a free-standing (001) film of 6 cation layers cut from polar orthorhombic (Pca21) Hf0.5Zr0.5O2 (polar axis c, Hf and Zr in alternate planes, with 1 × (3 O replaced by 2 N) on each face per 26 Å² cell, faces named by its polarization as cut) was studied in r2SCAN on r2SCAN+rVV10 geometries (remark: not checked against measurements), where its bulk energy difference ΔE, parent phase minus monoclinic (P21/c) phase equals 55.3 meV per cation.

an unsupported (001) nanosheet comprising 6 cationic layers of orthorhombic Pca21-ZrO₂ (polar axis c, with 2 HF taken up on each face per 27 Å² cell, faces named by its polarization as cut) was studied in r2SCAN+rVV10 (remark: not checked against measurements), where its bulk energy difference ΔE, parent phase minus monoclinic (P21/c) phase equals 34.8 meV per cation.

Within r2SCAN on r2SCAN+rVV10 geometries, a free-standing (100) film of 3 cation layers cut from polar orthorhombic (Pca21) HfO2 (polar axis c, bare) (remark: not checked against measurements) is found to have a bulk energy difference ΔE, parent phase minus monoclinic (P21/c) phase of 61.7 meV per cation.